Computed values

Formula; Space group; Case; Method; Remark; Result
Co3FeNi2(110) surface; C2/m; 9.6 Å thick film; DFT-PBEsol; -; γ_surf 2.78 J m⁻²
avogadrite (BF4K); -; (001) surface plane, 10.5 Å thick film; r²SCAN+rVV10; -; ionization energy 9.32 eV
Al2BaPt2; I4/mmm; Pd incorporated on the Pt sublattice, with 25% palladium; DFT-PBEsol; -; DOS near EF (about ±0.4 eV) 0.519 states/eV per atom
GdInNi4; F-43m; -; r²SCAN-L; -; computed bandgap energy 0.00 eV
Cu2MnGeS4; Pmn21; neutral H interstitial, 32-atom cell; r²SCAN+rVV10; -; "total spin moment ms of the cell 19 μ_B; highest spin magnetic moment among all atomic sites 4.301 μ_B"
ordered CdSn0.25Ge0.75As2; I-4m2; -; WC; -; computed bandgap energy 0.00 eV
IrPTe; Pmn2_1; -; DFT-PBEsol; -; static relative permittivity 23.4
SiTiZr; P31m; Ga incorporated on the Si sublattice (next to 6 Ti and 3 Zr), substitution level 1/9; DFT-r2SCAN; -; "lattice parameter a 7.057 Å; length of lattice vector c 3.697 Å; ⟨d⟩ from the doped site to its 9 NNs 2.680 Å; relative variation of the volume per atom 0.591 %"
Ni7Ti5(10-10) surface; P-3m1; 4.1 Å thick film; DFT-r2SCAN; -; DOS near EF (about ±0.2 eV) 1.218 states/eV per atom
In8Mg3Sr3; Immm; -; DFT-HSE06; -; DOS near EF (about ±0.4 eV) 0.295 states/eV per atom
Ir7La3Rh2; C2/m; -; DFT-PBEsol; -; DOS near EF (about ±0.4 eV) 0.890 states/eV per atom
Mn4TaTi; F-43m; Cr incorporated on the Mn sublattice, substitution level 1/16; DFT-PBEsol; -; "DOS near EF (about ±0.4 eV) 1.349 states/eV per atom; DOS spin polarization near EF 8.02 %; total spin moment ms of the cell 7.841 μ_B; highest spin magnetic moment among all atomic sites 0.622 μ_B"
B4CNbZr5; C2/m; -; DFT-PBEsol; -; volume 14.6 Å3/atom
LuNiIn2; Cmcm; -; MACE-MPA-0 (machine-learned potential); -; volume 20.1 Å3/atom
Pt5Zn3; Cmmm; Hg incorporated on the Zn sublattice (next to 8 Pt and 4 Zn), with 16.7% mercury; DFT-HSE06; -; DOS near EF (about ±0.4 eV) 0.411 states/eV per atom
CuO6Ta2(100) surface; P-1; 14.6 Å thick film; DFT-PBEsol; not the ground state; magnetization M 0.11 μB per atom
ordered In0.75Ga0.25P0.75As0.25; Amm2; neutral Ga antisite on the As site, 32-atom cell, chemical potentials of the pure elements; PET-OMat-S (machine-learned potential); -; formation enthalpy 1.79 eV
CoNa3O2(100) surface; P4_2/mnm; 9.3 Å thick film; HISS; -; highest spin magnetic moment among all atomic sites 1.864 μ_B
NbMoRuC; P-6m2; V substituting for Nb, 1 in 8; PET-MAD-S 1.6 (machine-learned potential); -; substitution energy -0.13 eV
Ti3Ru4Al; Pmmm; -; BEEF-vdW; -; DOS near EF (about ±0.4 eV) 0.410 states/eV per atom
ordered Ta5Ge2.5Si0.5; F222; W incorporated on the Ta sublattice (4-fold site), substitution level 1/20; DFT-HSE06; -; substitution energy 1.13 eV
Nb3Pd; Pm-3n; neutral H at an interstitial site, 32 atoms/cell; HISS; -; DOS near EF (about ±0.4 eV) 0.774 states/eV per atom
Ag2Bi2O2SSe; P4mm; Te incorporated on the S sublattice, substitution level 1/4; HSE06+D3(BJ); -; "computed width of the largest electronic gap close to EF 1.203 eV; computed HOMO-LUMO gap 1.203 eV"
GeSi2; Pmna; Al incorporated on the Si sublattice (next to 4 Si), substitution level 1/16; DFT-PBEsol; -; substitution energy 0.77 eV
CsCeCuS3; Cmcm; Th substituting for Ce, 1 in 6; DFT-r2SCAN; -; substitution energy -0.53 eV
ordered In0.625Al0.375P0.875Sb0.125; Pm; -; DFT-r2SCAN; -; "lattice parameter a 7.136 Å; lattice parameter b 4.121 Å; length of lattice vector c 13.62 Å"
Nb3Ta2Zr; P4/mmm; -; DFT-HSE06; -; DOS near EF (about ±0.4 eV) 1.184 states/eV per atom
B3TaTi; Cmcm; -; DFT-HSE06; doubtful: it includes the strain energy of another functional's geometry; formation energy per atom -1.06 eV per atom
Cu2MgSe3SiTe; Cm; -; DFT-PBEsol; -; formation energy per atom -0.44 eV per atom
BiInNi2; P-6m2; neutral Bi vacancy (site 1 of 2), 36-atom cell, chemical potentials of the pure elements; r²SCAN+SOC; -; formation enthalpy 1.85 eV
Au2NpSi2; I4/mmm; -; DFT-HSE06; -; computed bandgap energy 0.00 eV
CoFe4Ga2(0001) surface; R-3m; 5.8 Å thick film; DFT-PBEsol; -; "DOS near EF (about ±0.2 eV) 0.927 states/eV per atom; DOS spin polarization near EF -68.60 %; highest spin magnetic moment among all atomic sites 2.581 μ_B"